Calculated properties

At the r2SCAN+rVV10 with HSE06 band edges level, tetragonal AcOBr (001) on top of tetragonal AlInAs2 (001) [zincblende (100)] shows a valence band offset of AcOBr with respect to AlInAs2 of -2.79 eV and a conduction band offset of AcOBr with respect to AlInAs2 of 0.994 eV.
At the r2SCAN+rVV10 with HSE06 band edges level, fergusonite GdNbO4 (010) on top of tetragonal CaO2 (001) (remark: 4f levels left out) shows a valence band offset of GdNbO4 with respect to CaO2 of -1.77 eV and a conduction band offset of GdNbO4 with respect to CaO2 of -1.70 eV.
At the r2SCAN+rVV10 with HSE06 band edges level, C2221 BaNb2O6(001) on Pnma YCuS2(100) shows a valence band offset of BaNb2O6 with respect to YCuS2 of -3.35 eV and a conduction band offset of BaNb2O6 with respect to YCuS2 of -1.66 eV.
At the r2SCAN+rVV10 with HSE06 band edges level, half-Heusler VFeSb (110) on top of cubic ScPdSb (110) shows a valence band offset of VFeSb with respect to ScPdSb of -0.758 eV and a conduction band offset of VFeSb with respect to ScPdSb of 0.287 eV.
According to r2SCAN+rVV10 with HSE06 band edges, hexagonal WSe2 (0001) on top of trigonal BaMg2As2 (0001), fit 2 has a valence band offset of WSe2 with respect to BaMg2As2 of -0.802 eV and a conduction band offset of WSe2 with respect to BaMg2As2 of -0.960 eV.
According to r2SCAN+rVV10 with HSE06 band edges, orthorhombic CaTiO3 (010) on top of tetragonal Ba3SiO5 (110), fit 2 has a valence band offset of CaTiO3 with respect to Ba3SiO5 of -0.763 eV and a conduction band offset of CaTiO3 with respect to Ba3SiO5 of -1.78 eV.
According to r2SCAN+rVV10 with HSE06 band edges, rhombohedral Sb2Te3 (0001) on top of orthorhombic Ag3PS4 (010) has a valence band offset of Sb2Te3 with respect to Ag3PS4 of 0.867 eV and a conduction band offset of Sb2Te3 with respect to Ag3PS4 of -1.22 eV.
At the r2SCAN+rVV10 with HSE06 band edges level, orthorhombic Si2N2O (010) on top of orthorhombic ScAlO3 (110) shows a valence band offset of Si2N2O with respect to ScAlO3 of 0.358 eV and a conduction band offset of Si2N2O with respect to ScAlO3 of 0.473 eV.
At the r2SCAN+rVV10 with HSE06 band edges level, rhombohedral RbErS2 (10-14) on top of tetragonal BaTiO3 (210) (remark: 4f levels left out) shows a valence band offset of RbErS2 with respect to BaTiO3 of 0.935 eV and a conduction band offset of RbErS2 with respect to BaTiO3 of 0.813 eV.
At the r2SCAN+rVV10 with HSE06 band edges level, rhombohedral KTbS2 (0001) on top of trigonal MgCl2 (0001), fit 2 (remark: 4f levels left out) shows a valence band offset of KTbS2 with respect to MgCl2 of 5.96 eV and a conduction band offset of KTbS2 with respect to MgCl2 of 2.10 eV.
At the r2SCAN+rVV10 with HSE06 band edges level, F-43m AlP(100) on I4mm Pb2ZrTiO6(100) [perovskite (110)] shows a valence band offset of AlP with respect to Pb2ZrTiO6 of 1.27 eV.
According to r2SCAN+rVV10 with HSE06 band edges, cubic Rb2O (111) on top of triclinic In4Sn3O12 (001) has a valence band offset of Rb2O with respect to In4Sn3O12 of 2.49 eV and a conduction band offset of Rb2O with respect to In4Sn3O12 of 2.46 eV.
At the r2SCAN+rVV10 with HSE06 band edges level, trigonal SrZn2P2 (0001) on top of rhombohedral KHoS2 (0001) (remark: 4f levels left out) shows a valence band offset of SrZn2P2 with respect to KHoS2 of -1.01 eV and a conduction band offset of SrZn2P2 with respect to KHoS2 of -2.74 eV.
At the r2SCAN+rVV10 with HSE06 band edges level, rhombohedral MgPSe3 (0001) on top of monoclinic V2O5 (001) shows a valence band offset of MgPSe3 with respect to V2O5 of 2.12 eV and a conduction band offset of MgPSe3 with respect to V2O5 of 2.29 eV.
At the r2SCAN+rVV10 with HSE06 band edges level, cubic CaS (100) on top of cubic BeSe (110) shows a valence band offset of CaS with respect to BeSe of 0.0221 eV and a conduction band offset of CaS with respect to BeSe of 0.0819 eV.
According to r2SCAN+rVV10 with HSE06 band edges, orthorhombic AlInN2 (110) [wurtzite (10-10)] on top of tetragonal ZnGa2S4 (100), fit 2 has a valence band offset of AlInN2 with respect to ZnGa2S4 of 1.31 eV and a conduction band offset of AlInN2 with respect to ZnGa2S4 of 0.250 eV.
At the r2SCAN+rVV10 with HSE06 band edges level, Fm-3m PbS(100) on Ima2 Sr2In2O5(100) shows a valence band offset of PbS with respect to Sr2In2O5 of 1.54 eV and a conduction band offset of PbS with respect to Sr2In2O5 of -0.310 eV.
According to r2SCAN+rVV10 with HSE06 band edges, β-SiB3 (110) on top of tetragonal CuGaS2 (101) has a valence band offset of SiB3 with respect to CuGaS2 of -0.342 eV and a conduction band offset of SiB3 with respect to CuGaS2 of -0.336 eV.
At the r2SCAN+rVV10 with HSE06 band edges level, orthorhombic Ba2ZnBi2 (110) on top of rhombohedral RbTmS2 (0001) (remark: 4f levels left out) shows a valence band offset of Ba2ZnBi2 with respect to RbTmS2 of 2.63 eV and a conduction band offset of Ba2ZnBi2 with respect to RbTmS2 of -0.520 eV.
At the r2SCAN+rVV10 with HSE06 band edges level, rhombohedral TlSbTe2 (01-12) on top of cubic InP (110) shows a valence band offset of TlSbTe2 with respect to InP of 0.938 eV and a conduction band offset of TlSbTe2 with respect to InP of -0.333 eV.
According to r2SCAN+rVV10 with HSE06 band edges, rhombohedral NaInS2 (10-11) on top of monoclinic Y2Si2O7 (110) has a valence band offset of NaInS2 with respect to Y2Si2O7 of 1.38 eV and a conduction band offset of NaInS2 with respect to Y2Si2O7 of -2.43 eV.
At the r2SCAN+rVV10 with HSE06 band edges level, Cmc21 ZrGeTe4(010) on F-43m InSb(110) shows a valence band offset of ZrGeTe4 with respect to InSb of 0.0945 eV and a conduction band offset of ZrGeTe4 with respect to InSb of 0.644 eV.
According to r2SCAN+rVV10 with HSE06 band edges, tetragonal LaOF (100) on top of monoclinic Cu2GeSe3 (010) has a valence band offset of LaOF with respect to Cu2GeSe3 of -3.36 eV and a conduction band offset of LaOF with respect to Cu2GeSe3 of 2.55 eV.
According to r2SCAN+rVV10 with HSE06 band edges, P4/nmm PrOI(001) on P63/mmc MoSe2(0001), fit 2 (remark: 4f levels left out) has a valence band offset of PrOI with respect to MoSe2 of -1.52 eV and a conduction band offset of PrOI with respect to MoSe2 of 1.40 eV.
According to r2SCAN+rVV10 with HSE06 band edges, orthorhombic Rb2S5 (001) on top of tetragonal SnO2 (110) has a valence band offset of Rb2S5 with respect to SnO2 of 1.19 eV and a conduction band offset of Rb2S5 with respect to SnO2 of 1.10 eV.
According to r2SCAN+rVV10 with HSE06 band edges, rhombohedral LiCoO2 (10-14) on top of cubic SrTiO3 (110), fit 2 has a valence band offset of LiCoO2 with respect to SrTiO3 of 0.906 eV and a conduction band offset of LiCoO2 with respect to SrTiO3 of 1.82 eV.
According to r2SCAN+rVV10 with HSE06 band edges, rhombohedral RhF3 (01-12) on top of chalcopyrite CuBS2 (101) has a valence band offset of RhF3 with respect to CuBS2 of -1.16 eV and a conduction band offset of RhF3 with respect to CuBS2 of -0.698 eV.
According to r2SCAN+rVV10 with HSE06 band edges, F-43m GaSb(110) on C2/m SrBi2O4(100) has a valence band offset of GaSb with respect to SrBi2O4 of 2.88 eV and a conduction band offset of GaSb with respect to SrBi2O4 of -0.0409 eV.
According to r2SCAN+rVV10 with HSE06 band edges, Cmcm KCuO2(010) on I-42d CuGaSe2(101), fit 2 has a valence band offset of KCuO2 with respect to CuGaSe2 of 0.576 eV and a conduction band offset of KCuO2 with respect to CuGaSe2 of 2.16 eV.
At the r2SCAN+rVV10 with HSE06 band edges level, orthorhombic RuAs2 (101) on top of cubic Si (100) shows a valence band offset of RuAs2 with respect to Si of -0.124 eV and a conduction band offset of RuAs2 with respect to Si of -0.242 eV.
According to r2SCAN+rVV10 with HSE06 band edges, rocksaline MgMoN2 (10-10) on top of tetragonal CuGaSe2 (103), fit 2 has a valence band offset of MgMoN2 with respect to CuGaSe2 of 0.704 eV and a conduction band offset of MgMoN2 with respect to CuGaSe2 of 0.619 eV.
At the r2SCAN+rVV10 with HSE06 band edges level, cubic Rb2Se (111) on top of α-Cr2O3 (0001) shows a valence band offset of Rb2Se with respect to Cr2O3 of 0.910 eV and a conduction band offset of Rb2Se with respect to Cr2O3 of -1.00 eV.